{"compound": "RuMo2Te4", "space_group": "P-1", "method": "HSE", "theoretical VBM–CBM gap [eV]": 0.40}
{"compound": "Pb4La2O7", "space_group": "P-1", "method": "HSE", "theoretical VBM–CBM gap [eV]": 2.39}
{"compound": "ordered Ga0.5Al0.5F3", "space_group": "#148", "method": "DD-RSH-CAM with spin-orbit coupling", "theoretical VBM–CBM gap [eV]": 13.63}
{"compound": "Au2 Cu1 Ta1 Te4", "space_group": "#86", "method": "HSE", "theoretical VBM–CBM gap [eV]": 1.24}